{"compound": "ZrTiTe3(010)", "space_group": "P21/m", "system": "film 9.5 angstroms in thickness", "method": "r2SCAN+D3(BJ)-ATM", "E_vac − E_F [eV]": 4.6}
{"compound": "CdTiTeO6(11-20)", "space_group": "P312", "system": "film 5.2 angstroms in thickness", "method": "MACE-MPA-0+D3(BJ) (machine-learned potential)", "surface energy γ [J m⁻²]": 1.2}
{"compound": "lead zirconium oxide (PbZrO3)", "space_group": "P21/c", "system": "neutral O self-interstitial, supercell size: 40 atoms, reference: pure elements", "method": "HSE06", "E_form [eV]": 1.3}
{"compound": "LiLa2FeO6", "space_group": "R-3", "system": "Bi-for-Li substitution, 1/4 substitution", "method": "mBEEF", "remark": "not the ground state", "total magnetic moment per cell [Bohr magnetons]": 14, "largest on-site spin moment [Bohr magnetons]": 3.287}
{"compound": "In3GaAs4", "space_group": "Pmm2", "system": "neutral Ga vacancy, 32-atom cell, from the pure elements", "method": "vdW-DF-cx", "remark": "doubtful: it includes the strain energy of another functional's geometry", "E_form [eV]": 3.1}
{"compound": "Co17Sb", "space_group": "P-6m2", "system": "far pair", "method": "PBEsol", "remark": "doubtful", "total magnetic moment per cell [Bohr magnetons]": 50.38}
{"compound": "Ta4Nb3(0001)", "space_group": "R-3m", "system": "film 13.2 angstroms in thickness", "method": "v2-sregTM", "computed band gap [eV]": 0.0}
{"compound": "LiAgAlGaS4", "space_group": "I-4", "method": "r²SCAN", "elastic stiffness constant C33 [GPa]": 74.37, "elastic stiffness constant C44 [GPa]": 32.93, "formation energy referenced to the I-4 phases of LiAgAl2S4 and LiAgGa2S4 [meV atom⁻¹]": 2.413, "Poisson's ratio (Voigt–Reuss–Hill average)": 0.323, "polycrystalline longitudinal elastic wave velocity v_l [km s⁻¹]": 5.086, "aggregate shear-wave velocity V_S [km s⁻¹]": 2.603}
{"compound": "Sr2Ni3(10-10)", "space_group": "P-3m1", "system": "film 3.5 angstroms in thickness", "method": "TM", "E_vac − E_F [eV]": 3.3}
{"compound": "1T-titanium(IV) selenide", "space_group": "P-3m1", "method": "PBEsol+DMFT", "highest long-lived on-site d-electron moment in the paramagnetic (PM) phase [Bohr magnetons]": 0.044, "highest instantaneous on-site magnetic moment of the d electrons [Bohr magnetons]": 1.469}
{"compound": "CaY4Pt5(101)", "space_group": "P4/mmm", "system": "film 6.8 angstroms in thickness", "method": "r²SCAN", "surface energy γ [J m⁻²]": 1.5}
{"compound": "SrCrNiP2(100)", "space_group": "I-4m2", "system": "film 3.8 angstroms in thickness", "method": "PBEsol", "E_vac − E_F [eV]": 4.2}
{"compound": "CaNiCuSi2", "space_group": "I-4m2", "system": "neutral vacant Ca site, supercell size: 25 atoms, reference: pure elements", "method": "SevenNet-0 (machine-learned potential)", "E_form [eV]": 2.9}
{"compound": "TaCr2", "space_group": "Fd-3m", "system": "Ag-for-Ta substitution, 1/8 substitution", "method": "GAM", "density of electronic states g(E) within roughly 0.4 eV on either side of the Fermi level [states/eV per atom]": 0.918}
{"compound": "BaMgCu2(11-20)", "space_group": "R-3m", "system": "film 6.8 angstroms in thickness", "method": "r²SCAN", "E_vac − E_F [eV]": 2.9}
{"compound": "V2AuS4(100)", "space_group": "Imm2", "system": "film 4.7 angstroms in thickness", "method": "PBEsol+DMFT", "computed band gap [eV]": 0.0}
{"compound": "Ga4AlAsSb4(010)", "space_group": "Cm", "system": "film 6.4 angstroms in thickness", "method": "HSE06", "computed minimum vertical band gap [eV]": 0.977}
{"compound": "Cs3RbSn4Bi4", "space_group": "Cm", "method": "SCAN+rVV10", "remark": "doubtful: it includes the strain energy of another functional's geometry", "formation energy referenced to the P63mc phases of CsSnBi and RbSnBi [meV atom⁻¹]": 1.126}
{"compound": "RuNiAl2", "space_group": "P4/mmm", "method": "HSE06", "computed band gap [eV]": 0.0}
{"compound": "ordered Ta3Te0.5S1.5", "space_group": "Amm2", "method": "r2SCAN+D3(BJ)", "average nearest-neighbor distance around S (CN = 5) [Å]": 2.566}
{"compound": "Rb2ReCl6", "space_group": "Fm-3m", "system": "(111) surface, 17.2 Å film", "method": "PBEsol", "remark": "not the ground state", "largest on-site spin moment [Bohr magnetons]": 1.915}
{"compound": "FrCuF3", "space_group": "I4/mcm", "method": "r2SCAN0", "remark": "doubtful: the k-mesh, or the interpolation on it, may be too coarse", "computed E_gap (HOMO-LUMO) [eV]": 0.510}
{"compound": "YPd2Al", "space_group": "P63/mmc", "system": "neutral Y-on-Pd antisite, 32-atom cell, from the pure elements", "method": "HSE06", "remark": "doubtful: it includes the strain energy of another functional's geometry", "E_form [eV]": 3.0}
{"compound": "HfNiSi2", "space_group": "P4/nmm", "system": "(100) surface, 14.6 Å film", "method": "r²SCAN", "surface energy γ [J m⁻²]": 2.0}
{"compound": "gold monochloride (AuCl)", "space_group": "I41/amd", "method": "PBEsol", "computed largest spacing between adjacent energy levels near the Fermi level [eV]": 1.440, "computed E_gap (HOMO-LUMO) [eV]": 1.440}
{"compound": "Sc6BiO12", "space_group": "R-3", "method": "PBEsol", "remark": "without LO-TO splitting", "top zone-centre optical mode [1/cm]": 642}
{"compound": "Sc2Ag2Ti2Se5S3", "space_group": "Cm", "method": "PET-OMAD-S (machine-learned potential)", "formation enthalpy [eV atom⁻¹]": -1.2}
{"compound": "TaWS2Se2", "system": "2D slab", "method": "MS-PBEl", "density of electronic states g(E) within roughly 0.4 eV on either side of the Fermi level [states/eV per atom]": 0.441}
{"compound": "KCrS2O8", "space_group": "P-3", "system": "N-for-O substitution (4-fold site), 1/24 substitution", "method": "PBEsol+DMFT", "highest long-lived on-site d-electron moment in the paramagnetic (PM) phase [Bohr magnetons]": 2.944, "highest instantaneous on-site magnetic moment of the d electrons [Bohr magnetons]": 3.088}
{"compound": "Ca3Ga2Ge2", "space_group": "Immm", "system": "neutral Ga interstitial, 35-atom cell", "method": "HSEsol", "density of electronic states g(E) within roughly 0.4 eV on either side of the Fermi level [states/eV per atom]": 0.225}
{"compound": "Zr4C3O", "space_group": "Cmmm", "method": "SevenNet-0 (machine-learned potential)", "polycrystalline shear modulus in the Voigt-Reuss-Hill approximation [GPa]": 119.4, "Young's modulus (Voigt–Reuss–Hill average) [GPa]": 307.2, "Poisson's ratio (Voigt–Reuss–Hill average)": 0.286, "polycrystalline longitudinal elastic wave velocity v_l [km s⁻¹]": 7.729, "aggregate shear-wave velocity V_S [km s⁻¹]": 4.232, "Debye temperature (elastic) [K]": 597.8}
{"compound": "BaMgGa3", "system": "film with its surfaces parallel to the (100) planes, thickness ~14 Å, In replacing the outermost Ga atoms", "method": "r²SCAN", "E_vac − E_F [eV]": 3.6}